Simulation summary

With HSE06 on r2SCAN geometries, we obtain for an O atom (bonded to 2 Ga and 2 Zn at 1.88 to 2.07 Å) in InGaZnO₄ with an amorphous structure (no defects, quench #4) (remark: such values missed their lab check; a learned potential made the glass) a NQCC C_Q for ¹⁷O of 4.24 MHz.